Simulation summary

Compound; Symmetry; System; Method; Result
Bi2Si3O9; P63/m; -; PET-OMAD-S (machine-learned potential); volume per atom 13.7 Å^3/atom
D019 MoIr3; -; biaxially strained by -1% in the (0001) plane; DFT (r2SCAN); "strain energy 6.898 meV/atom; mean in-plane stress σ_∥ (positive = tensile) -7.730 GPa"
Bi2InO4F; C2/m; ε_biax = +1.6% in the (001) plane, all other strains zero; hybrid DFT (HSE06); computed band gap E_g 3.33 eV
MnPtBi2O8; Cmmm; -; DFT-PBEsol; "near-Fermi-level density of states (DOS, window half-width ≈ 0.4 eV) 0.343 states/eV per atom; DOS spin polarization near E_F 4.70 %; largest atomic spin magnetic moment 2.687 μB"